[GW (G0W0@PBE)] tetragonal GeSi7 (P-4m2), -2% biaxial strain in the (001) plane: calculated energy gap = 0.80 eV
[HSE06@PBE] MoSeTe, sheet, -1.5% uniaxial strain along a shortest lattice vector (remark: doubtful): E_vac − E_VBM = 4.88 eV